Calculated properties

WCl$_{4}$ (tungsten tetrachloride) (space group #12), Br on the Cl site ($\mathrm{Br_{Cl}}$) (site 1 of 3), substitution level 1/24 by DFT (LDA) (remark: doubtful: it includes the strain energy of another functional's geometry) => substitution energy 0.36 eV
In$_{3}$Ga$_{3}$P$_{2}$As$_{4}$ (space group #1) by DFT-r2SCAN => lattice constant a 4.106 Å, lattice constant b 7.140 Å, lattice constant c 10.90 Å
CrVO4-type InPO4 (space group Cmcm), Pb substituting for In, 1 in 8 by SCAN+rVV10 => net spin moment of the cell 1 μB, largest spin moment on one atom 0.309 μB
Ba2Bi2LiAgS2Se4 (space group Amm2) by DFT-r2SCAN => volume 26.7 Å³ per atom
Ca$_{2}$HfPt$_{4}$Ga$_{3}$ (space group #115) by DFT-HSE06 => density of states within about 0.4 eV of the Fermi level 0.410 states/eV per atom
Ga$_{4}$As$_{2}$PBi (space group #111) by DFT (LDA) => calculated band gap 0.00 eV
Ga$_{4}$AlN$_{2}$As$_{3}$ (space group #160) by HISS => density of states within about 0.4 eV of the Fermi level 0.037 states/eV per atom
K$_{3}$PdH$_{5}$ (space group #127), Sr on the K site ($\mathrm{Sr_{K}}$) (10-fold site), substitution level 1/12 by mTASK => net spin moment of the cell 1 μB, largest spin moment on one atom 0.088 μB
Zr$_{2}$Si (dizirconium silicide) (space group #140) by r2SCAN+SOC => density of states within about 0.4 eV of the Fermi level 0.529 states/eV per atom
ordered CsYS$_{1.5}$Te$_{0.5}$(11-20) surface (space group #156), film thickness 8.3 Å by r2SCAN+D3(BJ) (remark: doubtful: it includes the strain energy of another functional's geometry) => surface energy 0.57 J/m²
InSb$_{3}$S$_{2}$Te$_{4}$ (space group #6) by PET-OMAD-S+D3(BJ) (machine-learned potential) => formation energy -0.21 eV per atom
Y$_{2}$RuPt$_{3}$Ga$_{4}$ (space group #115), neutral Ru on the Pt site ($\mathrm{Ru_{Pt}}$) (5-fold site), periodic cell with 40 atoms by DFT-r2SCAN => density of states within about 0.4 eV of the Fermi level 0.477 states/eV per atom
Ga2PAs (space group Pmc21) by DFT-r2SCAN => calculated widest gap near the Fermi level 1.503 eV, calculated gap between filled and empty levels 1.503 eV [observed: GaP0.5As0.5 (alloy, F-43m): band gap = 2.05 eV]
mitrofanovite Pt$_{3}$Te$_{4}$, Cd on the Pt site ($\mathrm{Cd_{Pt}}$) (next to 3 Pt and 3 Te), substitution level 1/12 by DFT-PBEsol => substitution energy 1.07 eV
A15 Nb$_{3}$Si, Bi on the Si site ($\mathrm{Bi_{Si}}$), 25% Bi doping by PBEsol+DMFT => largest lasting moment of a d shell in the paramagnet 0.133 μB, largest instantaneous moment of a d shell 1.734 μB
Y3ZnGa3Ge2 (space group P31m), neutral O interstitial, 27-atom cell by DFT-PBEsol => density of states within about 0.4 eV of the Fermi level 0.370 states/eV per atom
Rh2ZnB (space group Cmcm), (110) surface, 8.4 Å film by DFT-r2SCAN => calculated band gap 0.00 eV
ZrCl$_{2}$I$_{2}$ (space group #13), neutral vacant I site ($\mathrm{Va_{I}}$), 30-site supercell, all Δμ = 0 relative to the elemental phases by rVV10 => formation energy 2.55 eV
Al$_{3}$SbAs$_{2}$ (space group #63) by DFT-r2SCAN => volume 19.9 Å³ per atom
TlHClBr(010) surface (space group #8), film thickness 12.5 Å by PET-OMAD-S (machine-learned potential) => surface energy 0.07 J/m²
Ca$_{2}$Cu$_{4}$GaSi$_{3}$ (space group #115), neutral Ca on the Cu site ($\mathrm{Ca_{Cu}}$) (site 1 of 3), 30-site supercell, all Δμ = 0 relative to the elemental phases by mBEEF (remark: doubtful: it includes the strain energy of another functional's geometry) => formation energy 2.29 eV
ZrNi$_{3}$Zn$_{2}$ (space group #164) by DFT-HSE06 => density of states within about 0.4 eV of the Fermi level 0.482 states/eV per atom
SrPtAgGa$_{2}$(100) surface (space group #129), film thickness 4.4 Å by DFT-r2SCAN => work function 3.28 eV
CaScPt2Al (space group I-4m2), (100) surface, 12.5 Å film by r2SCAN+SOC => work function 3.43 eV
BaAg$_{2}$SiSTe$_{3}$ (space group #1), neutral vacant Ag site ($\mathrm{Va_{Ag}}$) (site 2 of 2), 32-site supercell, all Δμ = 0 relative to the elemental phases by DFT-HSE06 (remark: doubtful: it includes the strain energy of another functional's geometry) => formation energy 0.61 eV
3R-copper indium oxide, Nb on the In site ($\mathrm{Nb_{In}}$), substitution level 1/7 by MACE-MPA-0 (machine-learned potential) => substitution energy -1.52 eV
Mn$_{2}$AgSnSe$_{4}$ (space group #121), neutral vacant Sn site ($\mathrm{Va_{Sn}}$), periodic cell with 32 atoms by DFT-PBEsol => mean outward shift of the defect site's first shell of neighbours -0.384 Å, largest shift of a host atom 1.628 Å
CdSn$_{4}$Te$_{5}$(110) surface (space group #79), film thickness 13.9 Å by DFT-HSE06 (remark: doubtful: it includes the strain energy of another functional's geometry) => surface energy 0.22 J/m²
MgZnGa (space group #12) by PET-MAD-S 1.6 (machine-learned potential) => formation energy -0.14 eV per atom
Nb$_{5}$W$_{2}$Mo$_{5}$ (space group #12) by DFT-PBEsol => density of states within about 0.4 eV of the Fermi level 0.597 states/eV per atom
MgZn2InGaO6 (space group Pm) by DFT-PBEsol => hole mass (harmonic mean over directions) 0.857 m_e, energy of mixing from MgZn2In2O6 and MgZn2Ga2O6 in the R3m structure 0.802 meV/atom
hexagonal mercury oxide, Se on the O site ($\mathrm{Se_{O}}$), substitution level 1/12 by r2SCAN+D3(BJ) (remark: doubtful: two programs disagree under rev-vdW-DF2) => calculated widest gap near the Fermi level 1.226 eV, calculated gap between filled and empty levels 1.226 eV [observed: undoped HgO (Pnma): band gap = 2.2 eV]